When ZnNi2O4 (I41/a) is calculated with r²SCAN+U, the nearest-neighbour bond length d(Ni–O) is 1.89 Å and the nearest-neighbour bond length d(Zn–O) is 1.95 Å. When monoclinic Al2TiCl8 (No. 15) is calculated with r²SCAN+U+rVV10, the nearest-neighbour bond length d(Al–Cl) is 2.09 Å and the nearest-neighbour bond length d(Ti–Cl) is 2.57 Å. We ran r2SCAN on Hf5Al2C3 (R-3m) and found that its nearest-neighbour bond length d(Hf–C) is 2.23 Å and its nearest-neighbour bond length d(Hf–Al) is 3.00 Å. When monoclinic Ag(BF4)F (No. 15) is calculated with r2SCAN, the nearest-neighbour bond length d(B–F) is 1.39 Å and the nearest-neighbour bond length d(Ag–F) is 2.02 Å. We ran r²SCAN+rVV10 on HgCd3S4 (P-43m) and found that its nearest-neighbour bond length d(Cd–S) is 2.53 Å and its nearest-neighbour bond length d(Hg–S) is 2.56 Å. When Sr2V2O7 (C2/m) is calculated with r2SCAN, the nearest-neighbour bond length d(V–O) is 1.68 Å and the nearest-neighbour bond length d(Sr–O) is 2.50 Å. We ran r2SCAN on CdZn2O3 (Cc) and found that its nearest-neighbour bond length d(Zn–O) is 1.96 Å and its nearest-neighbour bond length d(Cd–O) is 2.19 Å. We ran r2SCAN on orthorhombic barium gallate (No. 40) and found that its nearest-neighbour bond length d(Ga–O) is 1.84 Å and its nearest-neighbour bond length d(Ba–O) is 2.68 Å. We ran r²SCAN+rVV10 on Ba2CaAl2P4 (C2/m) and found that its nearest-neighbour bond length d(Al–P) is 2.30 Å, its nearest-neighbour bond length d(Ca–P) is 2.87 Å and its nearest-neighbour bond length d(Ba–P) is 3.23 Å. We ran r2SCAN on monoclinic bismuth tungstate (No. 12) and found that its nearest-neighbour bond length d(W–O) is 1.77 Å and its nearest-neighbour bond length d(Bi–O) is 2.29 Å. When orthorhombic Pr3IrO7 (No. 63) is calculated with r2SCAN, the nearest-neighbour bond length d(Ir–O) is 1.97 Å and the nearest-neighbour bond length d(Pr–O) is 2.31 Å. When orthorhombic Gd3BiO7 (No. 63) is calculated with r2SCAN, the nearest-neighbour bond length d(Bi–O) is 2.08 Å and the nearest-neighbour bond length d(Gd–O) is 2.25 Å.